DFT results

| Compound | Method | Remark | Result |
|---|---|---|---|
| Si3H8* dissociation into SiH3SiH2SiH2* + H* on ScSi(010) (Sc/Si termination, c < a < b setting) | harmonic transition-state theory on rev-vdW-DF2 | this method missed its lab check on barriers; it probably has a faster way to split | log10 of the forward rate constant in s⁻¹ (200 °C) 12.8; log10 of the forward rate constant in s⁻¹ (300 °C) 12.9; log10 of the forward rate constant in s⁻¹ (400 °C) 13.0; log10 of the reaction probability per collision from the gas (300 °C) 0.0 |
| the reaction CH2C(O)CHC(CH2)O* → CH2CCHC(CH2)O* + O* on Si-terminated PtSi(011) (axes b < a < c) | harmonic transition-state theory on RPBE//rev-vdW-DF2 | the barrier may be too low, as DFT didn't follow the whole path | log10 of the forward rate constant in s⁻¹ (200 °C) 3.6; log10 of the forward rate constant in s⁻¹ (300 °C) 5.6; log10 of the forward rate constant in s⁻¹ (400 °C) 7.0 |